Calculated properties

Task: estimate the r²SCAN molecular dynamics result for a recoiling Te atom in Sb2Te3 (tetradymite structure, bonded to 3 Sb, 140-atom cell at 0 K, at r2SCAN+rVV10's lattice, kicked along [0.93 -1 0.07 0.06], 19° from pointing at a bonded neighbour, on a line that passes 1.0 Å from the Sb atom 2.8 Å ahead) (remark: not checked against measurements; from the kinematics of one head-on collision with a free atom).
Answer: lowest H ion impact energy that can deliver the threshold recoil for any residual damage 579 eV, lowest He ion impact energy that can deliver the threshold recoil for any residual damage 153 eV, lowest B ion impact energy that can deliver the threshold recoil for any residual damage 62.5 eV, lowest F ion impact energy that can deliver the threshold recoil for any residual damage 39.9 eV, lowest Ar ion impact energy that can deliver the threshold recoil for any residual damage 24.8 eV and lowest As ion impact energy that can deliver the threshold recoil for any residual damage 19.3 eV